Calculated properties

amorphous InGaZnO4, H atom (neighbours Ga at 1.55 Å (which has 3 O); nearest O at 2.58 and 2.61 Å) at an O vacancy holding one H (charge -1; as H on metal; the missing O was bonded to 1 In, 1 Ga and 2 Zn; nearest metals Ga at 2.0 Å, In at 2.1 Å, Zn at 2.3 Å, Zn at 2.4 Å and In at 3.6 Å) | LAK on r2SCAN geometries (remark: such values missed their lab check, which had only other elements; a learned potential made the glass; it may ionize in a larger cell; metals trap two of the electrons, and in HSE06 such forms are almost never as stable as charge +1) | C_Q (e²qQ/h) of ²H: 0.079 MHz | electric field gradient asymmetry parameter: 0.14
amorphous In-Ga-Zn oxide (In:Ga:Zn = 1:3:2), H atom (of a hydroxyl; nearest O at 0.994 and 1.71 Å; its O has Ga at 1.84 Å (which has 4 O), Zn at 2.15 Å (4 O), In at 2.64 Å (5 O)) at interstitial H (charge -1; as a hydroxyl; nearest metals Ga at 2.3 Å, Zn at 2.6 Å, Ga at 2.7 Å, Zn at 2.9 Å and Zn at 3.3 Å) | HSE06 on r2SCAN geometries (remark: such values missed their lab check, which had only other elements; a learned potential made the glass; metals trap two of the electrons, and in HSE06 such forms are almost never as stable as charge +1) | C_Q (e²qQ/h) of ²H: 0.212 MHz | electric field gradient asymmetry parameter: 0.14